gas-phase reaction TiCp(OMe)3 + NH3 → Ti(NH2)(OMe)3 + CpH; CCSD(T)//PBE0-D3(BJ) (remark: not checked against measurements; the barrier from the reactants' complex may be much higher); single-step enthalpy of the transition state relative to separated reactants at 298 K 127.9 kJ/mol
gas-phase reaction WMe6 + H2O → WMe5(OH) + CH4; r2SCAN-D4//PBE0-D3(BJ) (remark: not checked against measurements; the barrier from the reactants' complex may be much higher); single-step enthalpy of the transition state relative to separated reactants at 298 K 27.2 kJ/mol
gas-phase reaction HfCp2Me2 + NH3 → HfCpMe2(NH2) + CpH; ωB97M-V//PBE0-D3(BJ) (remark: not checked against measurements; the barrier from the reactants' complex may be much higher); single-step enthalpy of the transition state relative to separated reactants at 298 K 143.7 kJ/mol; single-step activation free energy from separated reactants at 298 K and 1 bar 185 kJ/mol; single-step activation free energy from separated reactants at 500 K and 1 bar 215 kJ/mol; single-step activation free energy from separated reactants at 700 K and 1 bar 245 kJ/mol
gas-phase reaction CH2CHCHCH2 → CH2CCCH2 + H2; optB88-vdW//PBE0-D3(BJ) (remark: the same calculation in ωB97M-V missed its lab check on main-group barriers); enthalpy of activation at 298 K for a single step 434.3 kJ/mol
gas-phase reaction Si(CH3)3(NHSi(CH3)3) + cyclo[NHSiH2NHSiH2] → Si(CH3)3(cyclo[NSiH2NHSiH2]) + Si(CH3)3(NH2), second reactant: a molecular model of a silazane ring of two Si; surface modeled: silicon nitride; ωB97M-V//ωB97X-D3(BJ) (remark: not checked against measurements; a structure keeps a stray imaginary mode); activation enthalpy at 298 K relative to the separated reactants on the singlet surface 140.7 kJ/mol
gas-phase reaction Ru(EtCp)(dmpd) + SiH(NH2)3 → RuH(dmpd) + Si(NH2)3(cyclo[C(CH2CH3)CHCHCHCH]), second reactant: a molecular model of a hydride on nitride; surface modeled: silicon nitride; dmpd: 2,4-dimethylpentadienyl; PW6B95-D3(BJ)//ωB97X-D3(BJ) (remark: not checked against measurements; the saddle lies below the separated products; another of the model's groups binds in the highest saddle, which may lie too low); activation enthalpy at 298 K relative to the separated reactants on the singlet surface 167.4 kJ/mol
the gas-phase reaction CH2NH → HCN + H2; ωB97M(2)//PBE0-D3(BJ) (remark: the same calculation in ωB97M-V missed its lab check on main-group barriers); enthalpy of activation at 298 K for a single step 407.1 kJ/mol
the gas-phase addition RuOF4 + NH3 → Ru(NH2)(OH)F4; ωB97M-V//ωB97X-D3(BJ) (remark: not checked against measurements; spin-contaminated); activation enthalpy at 298 K relative to the separated reactants on the singlet surface 154.5 kJ/mol
the gas-phase ligand exchange MoO2Cl2 + AlH(CH3)2 → MoH(O)2Cl + Al(CH3)2Cl; PBE0-D3(BJ)//ωB97X-D3(BJ) (remark: not checked against measurements; the saddle lies below the separated products); activation enthalpy at 298 K relative to the separated reactants on the singlet surface -86.3 kJ/mol
gas-phase formation of W(C₂H₅)F₅ and Al(C₂H₅)₂F from WF₆ and Al(C₂H₅)₃ via ligand exchange; ωB97M-V//ωB97X-D3(BJ) (remark: not checked against measurements); activation enthalpy at 298 K relative to the separated reactants on the singlet surface 21.3 kJ/mol
gas-phase reaction SiMe3(OtBu) → SiMe3(OH) + Me2C=CH2; ωB97M-V//PBE0-D3(BJ) (remark: not checked against measurements); ΔH‡ (298 K), one step 239.6 kJ/mol; one-step Gibbs energy of the transition state relative to the reactants at 298 K and 1 bar 235 kJ/mol; one-step Gibbs energy of the transition state relative to the reactants at 500 K and 1 bar 232 kJ/mol; one-step Gibbs energy of the transition state relative to the reactants at 700 K and 1 bar 230 kJ/mol
gas-phase protolysis Ni(CH2CHCH2)Cp + HCl → NiCpCl + CH3CHCH2; r2SCAN-D4//ωB97X-D3(BJ) (remark: the same calculation in ωB97M-V missed its lab check on activation energies); enthalpy of activation at 298 K (triplet pathway, from separated reactants) 99.5 kJ/mol